Simulation summary

Compound & Space group & Method & Result \\
\hline
CaInCr2O8 & I-4m2, #119 & r2SCAN+U & nearest neighbours (Cr–O) 1.65 Å; nearest neighbours (In–O) 2.31 Å; nearest neighbours (Ca–O) 2.32 Å \\
Ba5Mg & C2/m, #12 & r2SCAN & nearest neighbours (Ba–Mg) 3.76 Å; nearest neighbours (Ba–Ba) 4.25 Å \\
BaAgBr3 & C2/m & r2SCAN+rVV10 & nearest neighbours (Ag–Br) 2.64 Å; nearest neighbours (Ba–Br) 3.21 Å \\
AgTi4S8 & R-3m, #166 & r2SCAN & nearest neighbours (Ti–S) 2.43 Å; nearest neighbours (Ag–S) 2.72 Å \\
LiTi2Cl6 & C2/m & r2SCAN+U+rVV10 & nearest neighbours (Ti–Cl) 2.45 Å; nearest neighbours (Li–Cl) 2.48 Å \\
La2Rh6B & Fm-3m, #225 & r2SCAN & nearest neighbours (Rh–B) 2.14 Å; nearest neighbours (La–Rh) 2.95 Å \\
Ba2AuZn6Ga & C2/m, #12 & r2SCAN & nearest neighbours (Au–Zn) 2.53 Å; nearest neighbours (Zn–Zn) 2.55 Å; nearest neighbours (Zn–Ga) 2.56 Å; nearest neighbours (Ba–Zn) 3.45 Å \\
BaPbGeO4 & P212121, #19 & r2SCAN & nearest neighbours (Ge–O) 1.74 Å; nearest neighbours (Pb–O) 2.25 Å; nearest neighbours (Ba–O) 2.63 Å \\
CsAmSe2 & R-3m, #166 & r2SCAN+rVV10 & nearest neighbours (Am–Se) 2.94 Å; nearest neighbours (Cs–Se) 3.60 Å \\
Nb15Rh & Pm-3m & r2SCAN & nearest neighbours (Nb–Rh) 2.82 Å; nearest neighbours (Nb–Nb) 2.84 Å \\
SrRh2GeAs & I4mm, #107 & r2SCAN & nearest neighbours (Rh–Ge) 2.44 Å; nearest neighbours (Rh–As) 2.47 Å; nearest neighbours (Sr–As) 3.27 Å \\
YAgS2 & Pnma, #62 & r2SCAN & nearest neighbours (Ag–S) 2.51 Å; nearest neighbours (Y–S) 2.76 Å \\
CeCoPa2O8 & P2/m & r2SCAN+U & nearest neighbours (Co–O) 2.05 Å; nearest neighbours (Pa–O) 2.18 Å; nearest neighbours (Ce–O) 2.31 Å \\
Ba2In2Al & C2/m, #12 & r2SCAN & nearest neighbours (In–Al) 2.85 Å; nearest neighbours (Ba–Al) 3.60 Å; nearest neighbours (Ba–In) 3.60 Å \\
C4H14I6N2Pb & P21/c, #14 & r2SCAN+rVV10 & nearest neighbours (N–H) 1.03 Å; nearest neighbours (H–C) 1.09 Å; nearest neighbours (C–I) 2.15 Å; nearest neighbours (H–I) 2.53 Å; nearest neighbours (Pb–I) 3.19 Å \\
Mg3CoPd2In3 & P-62m & r2SCAN & nearest neighbours (Co–In) 2.65 Å; nearest neighbours (Pd–In) 2.79 Å; nearest neighbours (Mg–Pd) 2.86 Å \\
CsRbTeF6 & P3, #143 & r2SCAN & nearest neighbours (Te–F) 1.97 Å; nearest neighbours (Rb–F) 2.86 Å; nearest neighbours (Cs–F) 2.98 Å \\
MoPd2Si3 & Pmc21, #26 & r2SCAN & nearest neighbours (Pd–Si) 2.40 Å; nearest neighbours (Mo–Si) 2.50 Å \\
YTiCo & P4/nmm & r2SCAN & nearest neighbours (Ti–Co) 2.44 Å; nearest neighbours (Y–Co) 2.79 Å \\
BaAu2 & I41/amd, #141 & r2SCAN & nearest neighbours (Au–Au) 2.73 Å; nearest neighbours (Ba–Au) 3.46 Å \\
Cs2CrTe3O12 & R-3m & r2SCAN & nearest neighbours (Te–O) 1.88 Å; nearest neighbours (Cr–O) 1.91 Å; nearest neighbours (Cs–O) 3.09 Å \\
KOsONBr5 & P-1 & r2SCAN+rVV10 & nearest neighbours (O–N) 1.14 Å; nearest neighbours (Os–N) 1.74 Å; nearest neighbours (Os–Br) 2.48 Å; nearest neighbours (K–Br) 3.30 Å \\
Y4In2O & I4/mmm & r2SCAN & nearest neighbours (Y–O) 2.32 Å; nearest neighbours (Y–In) 3.17 Å \\
Gd3Co2Ge3 & Cmcm, #63 & r2SCAN & nearest neighbours (Co–Ge) 2.40 Å; nearest neighbours (Gd–Ge) 2.96 Å \\
Na2LiInI6 & R3, #146 & r2SCAN+rVV10 & nearest neighbours (In–I) 2.92 Å; nearest neighbours (Li–I) 2.94 Å; nearest neighbours (Na–I) 3.12 Å \\
Fe3GeN & P-4m2, #115 & r2SCAN & nearest neighbours (Fe–N) 1.94 Å; nearest neighbours (Fe–Ge) 2.50 Å \\
Tl2PbTe2 & R-3m, #166 & r2SCAN+rVV10 & nearest neighbours (Tl–Te) 3.20 Å; nearest neighbours (Pb–Te) 3.25 Å \\
Ir2Ga & Cmc21, #36 & r2SCAN & nearest neighbours (Ir–Ga) 2.51 Å \\
ScAlGe2 & P4/mmm & r2SCAN & nearest neighbours (Al–Ge) 2.88 Å; nearest neighbours (Sc–Ge) 2.88 Å \\
SrGa2Se2S2 & Cccm, #66 & r2SCAN+rVV10 & nearest neighbours (Ga–S) 2.27 Å; nearest neighbours (Ga–Se) 2.41 Å; nearest neighbours (Sr–S) 3.16 Å \\
Ba4Pd3Zn & Pmm2, #25 & r2SCAN & nearest neighbours (Pd–Zn) 2.63 Å; nearest neighbours (Pd–Pd) 2.92 Å; nearest neighbours (Ba–Pd) 3.24 Å; nearest neighbours (Ba–Zn) 3.33 Å \\
YBi3S6 & P21/m, #11 & r2SCAN+rVV10 & nearest neighbours (Bi–S) 2.63 Å; nearest neighbours (Y–S) 2.81 Å \\